Calculated properties

Zr$_{4}$CO (No. 30) / r²SCAN / highest phonon energy ħω_max: 74 meV
B2 iron monosilicide / r²SCAN / highest phonon energy ħω_max: 61 meV
NiGaSn (No. 216) / r²SCAN / highest phonon energy ħω_max: 28 meV
molybdenum triboride (MoB$_{3}$) (No. 166) / r²SCAN / highest phonon energy ħω_max: 120 meV
GaAlSb2 (P-4m2), electrons / PBEsol on HSE06 bands + spin-orbit coupling / highest phonon energy ħω_max: 41 meV
Y$_{2}$IrAl$_{4}$Ge$_{2}$ (No. 139) / PBEsol + spin-orbit coupling / highest phonon energy ħω_max: 54 meV
TaW3 (Fm-3m) / r²SCAN / highest phonon energy ħω_max: 27 meV
Zr5CSb3 (P63/mcm) / r²SCAN / highest phonon energy ħω_max: 75 meV
Ca$_{6}$Mg$_{2}$O (No. 225) / r²SCAN / highest phonon energy ħω_max: 32 meV
Ti2In2N (R-3m) / r²SCAN / highest phonon energy ħω_max: 70 meV
TiTaC$_{2}$ (No. 166) / r²SCAN / highest phonon energy ħω_max: 91 meV
Hf$_{4}$AlAs (No. 97) / r²SCAN / highest phonon energy ħω_max: 44 meV